First-principles data

When CrRu6Ga4Al (Immm) is calculated with r2SCAN, the shear modulus μ is 104 GPa and the Young's modulus of elasticity is 270 GPa.
We ran r2SCAN on Cd₃MnFe₄Ga₄S₁₆ (P1) (remark: the magnetic order is undecided) and found that its largest atomic magnetic moment is 4.12 Bohr magnetons, its μ_0M_s is 0.09 T and its ferromagnetic stabilization energy relative to the lowest competing magnetic order is -443 meV per magnetic atom.
When Zr₂TiMo₅N₃ (P4/mmm) is calculated with r2SCAN, the volume is 13.3 A^3/atom.
When Zr₃Ta₁₄Mn₁₃ (P4/mmm) is calculated with r2SCAN, the bulk modulus B is 202 GPa.
When ordered Ga₀.₈Al₀.₂As (I4̄) (light: sun, lifetime: 1, gap: HSE06, bands: semilocal) is calculated with AMSET (on r2SCAN's bands), the electron mobility in the cell is 4366.4 cm²/(V s) and the hole mobility μp in the solar cell is 289.6 cm²/(V s).
When CsMoO₃F (P4̄2₁m) is calculated with PBEsol, the crystal density is 5.01 g/cc and the E_hull (compound itself excluded from the hull) is -1 meV atom⁻¹.
When PtAlCrSe₄ (C2/m) is calculated with r2SCAN+rVV10, the crystal density is 6.49 g/cc, the E_hull (compound itself excluded from the hull) is 197 meV atom⁻¹, the cohesive energy Ec is 4.08 eV/atom and the total DOS at the Fermi energy is 0.37 per eV per atom.
When ordered In₀.₅Al₁.₅S₃ (P3₁) is calculated with r2SCAN, the magnetization M is 0.00 Bohr magnetons per atom.
When TlAsO3 (P21) is calculated with HSE06, the calculated Eg is 4.20 eV.
We ran r2SCAN+rVV10 on Al₂Te₃ (Cc) and found that its crystal density is 4.55 g/cc and its cohesive energy Ec is 3.52 eV/atom. Experimentally, Al2Te3 (hexagonal) has a density of 4.5 g/cm³ (298 K). Experimentally, Al2Te3 (phase not stated) has a cohesive energy of 3.36 eV per atom (heats of formation).
When RaBiO₃ (R3̄) is calculated with AFQMC on cohesion (with the RPA's size correction), the cohesive energy from auxiliary-field quantum Monte Carlo is 4.44 eV/atom and the fraction of the cohesive energy due to electron correlation is 57 %.
When CuCdO₂ (C2/m) (start: HSE06) is calculated with spin-polarised G0W0 from HSE06, the height of the lowest empty d state above the conduction band bottom from one-shot GW on top of HSE06 is 1.24 eV.
We ran PBEsol on IrOs₂O₆ (P4₂/mnm) and found that its ΔHf is -0.97 eV/atom.
We ran r2SCAN+rVV10 on BaZnSbTe4 (Pnnm) and found that its magnetization M is 0.00 Bohr magnetons per atom.
We ran r2SCAN on Ca3MoO5 (P21) and found that its volume is 13.9 A^3/atom.
We ran r2SCAN+U on FeTi(BO₃)₂ (P3̄1c) and found that its crystal density is 3.90 g/cc and its E_hull (compound itself excluded from the hull) is 20 meV atom⁻¹.